First-principles data

According to hybrid DFT (HSE06), F replacing O paired with a vacant Si site in hafnium silicate (#141) (remark: the host may rearrange around F_O–v_Si(+2); a lower state of F_O–v_Si(+2) may be missing; F_O–v_Si(+1) can rearrange into a lower defect; the host may rearrange around F_O–v_Si(+1); F_O–v_Si can rearrange into a lower defect) has a (1+/2+) CTL above the VBM of 1.30 eV and a (1+/2+) CTL below the CBM of 5.94 eV.
At the hybrid DFT (HSE06) level, Al replacing Si paired with a Li interstitial in α-quartz silica (remark: some electrons of Al_Si–Li_i(-2) may be the host's own; shallow levels aren't counted) shows a most negative stable charge state of -2 e.
According to DFT (r2SCAN), the (110) surface of Ca2PtO4 (Pbam) (ending in Ca over O) has an occupied surface-state level above the bulk VBM of 0.31 eV, a depth of empty surface states below the conduction band minimum of 0.14 eV and an isotropic surface stress f (tensile positive) of 0.3 N/m.
At the r2SCAN+U level, the (110) surface of La3VO6 (Cmc21) (ending in O over La, O and V) shows an outward shift δz of outer O atoms with respect to mid-slab of -0.31 Å.